Calculated properties

crystal, system, functional, remark, result
Ni thermal ALD on Ni(111) with Ni(CO)4 as the precursor and NH3 as the co-reactant, "doses: 10 Pa for 2 s then 100 Pa for 10 s, with 5 s purges", a mean-field microkinetic model on optB88-vdW//rev-vdW-DF2 (worse than guessing on published processes), "this model missed its lab check; the model has no sink for the precursor's carbon, so any that stays limits growth; saturation is unsure, as dense layers rebuild the surface; unlimited, CVD-like growth from an endless supply of gas, with solid C favoured", net areal density of Ni atoms added per cycle at 200 °C 5400 atoms/nm²
"thermal ALD of NiSi on Ni/Si-terminated NiSi(010) (axes b < a < c) from NiCp2, then SiHCl3, then H2", "doses: 10 Pa for 2 s then 100 Pa for 10 s then 100 Pa for 10 s, with 5 s purges", a mean-field microkinetic model on r2SCAN+rVV10//rev-vdW-DF2 (worse than guessing on published processes), "this model missed its lab check; growth from the precursor alone may be false; the model has no sink for the precursor's carbon, so any that stays limits growth; some by-products' volatility is assumed; saturation is unsure, as dense layers rebuild the surface; no growth of NiSi; that may be false, as this functional puts deposition too far uphill", net areal density of Ni atoms added per cycle at 100 °C 0.00 atoms/nm²; net areal density of Si atoms added per cycle at 100 °C 0.00 atoms/nm²
"thermal ALD of Ni2Si on Ni-terminated δ-Ni2Si(100) (axes b < a < c) from NiCp(NO), then SiH4, then H2", "doses: 10 Pa for 2 s then 100 Pa for 10 s then 100 Pa for 10 s, with 5 s purges", a mean-field microkinetic model on r2SCAN+rVV10//rev-vdW-DF2 (worse than guessing on published processes), "this model missed its lab check; the precursor already loosens a ligand as it lands; the model has no sink for the precursor's carbon, so any that stays limits growth; saturation is unsure, as dense layers rebuild the surface; self-limited growth, off the film's composition", net areal density of Ni atoms added per cycle at 200 °C 7.4 atoms/nm²; net areal density of Si atoms added per cycle at 200 °C 15 atoms/nm²